| formula | space group | method | bulk modulus B_0 [GPa] |
|---|---|---|---|
| ordered In₀.₅Ga₀.₅AlO₃ | No. 8 | DFT (PBEsol) | 161 |
| La₃TeS₂ | No. 139 | PET-OMAD-S (machine-learned potential) | 59 |